DFT results

* WSnS4 (space group #59), freestanding sheet, 2-layer stack: rVV10 theoretical band gap 0.0 eV
* Au3Ag2Sn3 (space group #193), (11-20)-oriented surface, 8.2 Å thick film: HISS theoretical band gap 0.0 eV
* Ba2Al (space group #12), (010)-oriented surface, 9.1 Å thick film: HSE06 (remark: doubtful: it includes the strain energy of another functional's geometry) surface energy 0.3 J/m2
* HfTi2GeO8 (space group #6), neutral H at an interstitial site (H_{i}), 24-atom supercell, elemental reference states: rSCAN (remark: doubtful: it includes the strain energy of another functional's geometry) formation energy 0.9 eV
* In4Al10GeSb13 (space group #1): rSCAN theoretical widest gap near the Fermi level 1.012 eV, theoretical gap between filled and empty levels 0.000 eV
* YZr2Zn9 (space group #166): MACE-MPA-0 (machine-learned potential) volume 17 Å³/atom
* HfPtPd2 (space group #123), neutral Hf on the Pt site (HfPt), 32-atom supercell: r²SCAN+D3(BJ)-ATM (remark: doubtful: the average over energy may be far from the value at the Fermi level itself, and can even change the other way) density of states within about 0.4 eV of the Fermi level 0.328 states/eV per atom
* TiNiCu2 (space group #11): HSE06 theoretical band gap 0.0 eV